compound, symmetry, case, theory, remark, result
NiAuCu2, R3m, -, AM05, -, density of states N(E) averaged over approximately E_F ± 0.2 eV 0.601 states/eV per atom; mean carrier speed at the Fermi energy 4.914 10⁵ m/s; spin polarization near the Fermi level -28.99 %; highest spin moment of any atom 0.313 μB
MgHfZnGa, "Pmmm, No. 47", "ε_biax = +2.25% in the (010) plane, all other strains zero", r2SCAN+SOC, -, density of states N(E) averaged over approximately E_F ± 0.2 eV 0.317 states/eV per atom; mean carrier speed at the Fermi energy 6.477 10⁵ m/s; E_strained − E_unstrained 11.72 meV per atom; average of the two in-plane principal stresses (tension taken as positive) 4.562 GPa
Zr2VN3, "Amm2, No. 38", -, AM05, -, density of states N(E) averaged over approximately E_F ± 0.2 eV 0.588 states/eV per atom
hexagonal ZrP, P63/mmc, -, SCAN, -, density of states N(E) averaged over approximately E_F ± 0.2 eV 0.291 states/eV per atom
RuRh4Al5, "P4/mmm, No. 123", -, PBEsol+SOC, -, density of states N(E) averaged over approximately E_F ± 0.2 eV 0.237 states/eV per atom
Ti6IrBi, "Pm-3, No. 200", "ε_biax = +1.5% in the (001) plane, all other strains zero", PBEsol, -, density of states N(E) averaged over approximately E_F ± 0.2 eV 1.129 states/eV per atom; E_strained − E_unstrained 7.607 meV per atom; average of the two in-plane principal stresses (tension taken as positive) 4.684 GPa
Cu3Al, "R-3m, No. 166", -, HSE12s, doubtful, density of states N(E) averaged over approximately E_F ± 0.2 eV 0.174 states/eV per atom; mean carrier speed at the Fermi energy 11.23 10⁵ m/s
Ta8In, I4/mmm, on the lattice of Ta8Al, r2SCAN+SOC, -, density of states N(E) averaged over approximately E_F ± 0.2 eV 0.928 states/eV per atom
LaPdIn2Si, "Imm2, No. 44", -, WC, -, density of states N(E) averaged over approximately E_F ± 0.2 eV 0.271 states/eV per atom
YAgCuSi2, "I-4m2, No. 119", -, r²SCAN, -, "density of states N(E) averaged over approximately E_F ± 0.2 eV 0.197 states/eV per atom; isotropically averaged Drude plasma energy 4.582 eV; bare in-plane plasma frequency ω_p,ab 4.713 eV; intraband plasma energy for polarisation parallel to the c axis 4.307 eV; bulk resistivity × MFP, directional mean 20.05 10⁻¹⁶ Ω m²; bulk resistivity × MFP, basal plane 20.09 10⁻¹⁶ Ω m²"
Mo5Al, "Cmmm, No. 65", -, r²SCAN, -, "density of states N(E) averaged over approximately E_F ± 0.2 eV 0.905 states/eV per atom; isotropically averaged Drude plasma energy 4.982 eV; bulk resistivity × MFP, directional mean 8.392 10⁻¹⁶ Ω m²"
YNb2Ge2, "I4/mmm, No. 139", -, LDA, -, density of states N(E) averaged over approximately E_F ± 0.2 eV 0.315 states/eV per atom
ScNiZn4, "P-6m2, No. 187", -, PBEsol, -, density of states N(E) averaged over approximately E_F ± 0.2 eV 0.508 states/eV per atom; VRH shear modulus G 59.01 GPa; E_VRH 151.0 GPa; c11 185.4 GPa; c12 80.63 GPa; c13 67.69 GPa
HfMoGa, "I4mm, No. 107", -, rSCAN, -, density of states N(E) averaged over approximately E_F ± 0.2 eV 0.941 states/eV per atom; mean carrier speed at the Fermi energy 2.372 10⁵ m/s
Al2AsSb, "P4/nmm, No. 129", -, HSE06, doubtful, density of states N(E) averaged over approximately E_F ± 0.2 eV 0.308 states/eV per atom
Mg2Y3Al, "P-3m1, No. 164", fixed Mg2Y3In cell, optB86b-vdW, -, density of states N(E) averaged over approximately E_F ± 0.2 eV 0.998 states/eV per atom